Simulation summary

When ZrTi (Pm-3m) (on the lattice of ZrRh) is calculated with DFT-PBE, the computed bandgap energy is 0.00 eV.